DFT results

Calculations on the (110) surface of intermetallic TaMoNiAl in F-43m, cubic (10.8 Å film) with DFT-HSE06 yield a density of states within about 0.2 eV of the Fermi level of 0.399 states/eV per atom. With DFT-PBEsol, we obtain for the (001) surface of TaNb₂O₆ (tantalum niobium oxide) in P4₂/mnm, tetragonal (8.7 Å film) a density of states within about 0.2 eV of the Fermi level of 0.441 states/eV per atom. With r2SCAN+rVV10, we obtain for La₃Ni₂N₃P₂ in I4/mmm, tetragonal a density of states within about 0.2 eV of the Fermi level of 0.316 states/eV per atom. Calculations on the (10-10) surface of MnNi3Zn2 in P-3m1 (3.5 Å film) with DFT-HSE06 yield a density of states within about 0.2 eV of the Fermi level of 0.236 states/eV per atom and a spin polarisation near the Fermi level of -24.27 %. With DFT-PBEsol, we obtain for the (110) surface of intermetallic Ru₃Pt₅ in P4/mmm, tetragonal (5.8 Å film) a density of states within about 0.2 eV of the Fermi level of 1.290 states/eV per atom. Calculations on the (001) surface of intermetallic Ir₅Al₆ in Immm, orthorhombic (19.0 Å film) with SOGGA yield a density of states within about 0.2 eV of the Fermi level of 0.293 states/eV per atom. Calculations on a (111) film of Nb (about 11 Å thick) with DFT-r2SCAN yield a density of states within about 0.2 eV of the Fermi level of 0.785 states/eV per atom. Calculations on the (001) surface of intermetallic Hf₅TaRu₆ in Immm, orthorhombic (13.6 Å film) with SG4 (remark: doubtful) yield a density of states within about 0.2 eV of the Fermi level of 0.530 states/eV per atom. With DFT-r2SCAN, we obtain for the (100) surface of ZrWSi (zirconium tungsten silicide) in Pnma, orthorhombic (10.4 Å film) a density of states within about 0.2 eV of the Fermi level of 0.610 states/eV per atom. Calculations on the (110) surface of Pd₄Te (palladium telluride) in P-42₁c, tetragonal (15.2 Å film) with DFT-PBEsol yield a density of states within about 0.2 eV of the Fermi level of 0.792 states/eV per atom. With DFT-r2SCAN, we obtain for the (10-11) surface of intermetallic Mo₂Al in P-3m1, trigonal (6.6 Å film) a density of states within about 0.2 eV of the Fermi level of 0.555 states/eV per atom. Calculations on the (100) surface of intermetallic Sr₂PtZn in P2₁/m, monoclinic (11.5 Å film) with HSE12 (remark: doubtful) yield a density of states within about 0.2 eV of the Fermi level of 0.349 states/eV per atom. Calculations on the (11-20) surface of SrPdP (strontium palladium phosphide) in P6₃/mmc, hexagonal (4.1 Å film) with r2SCAN+SOC (remark: doubtful) yield a density of states within about 0.2 eV of the Fermi level of 0.686 states/eV per atom. With r2SCAN+rVV10+SOC, we obtain for the (101) surface of PtAu4Cu5 in P4/mmm (11.0 Å film) (remark: doubtful) a density of states within about 0.2 eV of the Fermi level of 0.398 states/eV per atom. Calculations on MgPdF4 in Cmmm with DFT-PBEsol yield a density of states within about 0.2 eV of the Fermi level of 0.808 states/eV per atom. Calculations on the (110) surface of intermetallic Sc₅Pd₄Al in P4/mmm, tetragonal (9.3 Å film) with DFT-r2SCAN yield a density of states within about 0.2 eV of the Fermi level of 0.585 states/eV per atom. Calculations on the (100) surface of Sc₄TiAs₅ (scandium titanium arsenide) in I4/m, tetragonal (8.4 Å film) with DFT-r2SCAN yield a density of states within about 0.2 eV of the Fermi level of 0.429 states/eV per atom. With DFT-HSE06, we obtain for the (110) surface of Zr4Al in I4/m (5.0 Å film) a density of states within about 0.2 eV of the Fermi level of 1.046 states/eV per atom. With DFT-PBEsol, we obtain for the (101) surface of intermetallic Ru₂IrCuAl₂ in P4/mmm, tetragonal (8.4 Å film) a density of states within about 0.2 eV of the Fermi level of 1.026 states/eV per atom. With DFT-PBEsol, we obtain for the (001) surface of PdAu2Al6 in Immm (6.3 Å film) (remark: doubtful) a density of states within about 0.2 eV of the Fermi level of 0.454 states/eV per atom. With DFT-HSE06, we obtain for the (001) surface of Hf₂CuSi₄ (hafnium copper silicide) in Cmcm, orthorhombic (5.5 Å film) (remark: doubtful) a density of states within about 0.2 eV of the Fermi level of 0.440 states/eV per atom. Calculations on the (110) surface of intermetallic CrPd₄ in I4/m, tetragonal (12.9 Å film) with DFT-PBEsol (remark: not the ground state) yield a density of states within about 0.2 eV of the Fermi level of 1.200 states/eV per atom, a spin polarisation near the Fermi level of 62.81 % and a largest spin moment on one atom of 2.931 μB. Calculations on the (101) surface of TaMoN (tantalum molybdenum nitride) in P4/nmm, tetragonal (5.7 Å film) with optB88-vdW yield a density of states within about 0.2 eV of the Fermi level of 0.759 states/eV per atom. With DFT-r2SCAN, we obtain for the (100) surface of Pd8AgZn2 in C2/m (6.5 Å film) (remark: doubtful: the average over energy may be far from the value at the Fermi level itself, and can even change the other way) a density of states within about 0.2 eV of the Fermi level of 0.784 states/eV per atom. With DFT-r2SCAN, we obtain for the (101) surface of intermetallic PtAu₄ in I4/m, tetragonal (10.3 Å film) a density of states within about 0.2 eV of the Fermi level of 0.308 states/eV per atom. Calculations on the (10-11) surface of TiNi₆Ge₆ (titanium nickel germanide) in P6/mmm, hexagonal (7.5 Å film) with DFT (LDA) yield a density of states within about 0.2 eV of the Fermi level of 0.828 states/eV per atom and a largest spin moment on one atom of 0.000 μB. With DFT-r2SCAN, we obtain for InVSe₂ (indium vanadium selenide) in P-6m2, hexagonal a density of states within about 0.2 eV of the Fermi level of 0.556 states/eV per atom and a mean Fermi velocity of 3.542 10⁵ m/s. Calculations on a film, in (110) orientation, of intermetallic La₈Zn (about 8 Å thick ({100} on the underlying cubic axes), with Ce for the outermost La) with DFT-PBEsol yield a density of states within about 0.2 eV of the Fermi level of 4.941 states/eV per atom, a spin polarisation near the Fermi level of 66.19 % and a largest spin moment on one atom of 1.137 μB. With DFT-r2SCAN, we obtain for the (10-11) surface of intermetallic TaZn₃ in P6₃/mmc, hexagonal (9.4 Å film) a density of states within about 0.2 eV of the Fermi level of 0.576 states/eV per atom. Calculations on the (0001) surface of intermetallic Au₂Ga₂Sn in P6₃/mmc, hexagonal (19.1 Å film) with DFT-r2SCAN (remark: doubtful) yield a density of states within about 0.2 eV of the Fermi level of 0.332 states/eV per atom. With TM, we obtain for the (101) surface of intermetallic Pt₃Ga in I4/mcm, tetragonal (6.7 Å film) a density of states within about 0.2 eV of the Fermi level of 0.848 states/eV per atom. Calculations on the (11-20) surface of Sc2InS in R-3m (5.3 Å film) with r2SCAN+D3(BJ) yield a density of states within about 0.2 eV of the Fermi level of 0.743 states/eV per atom.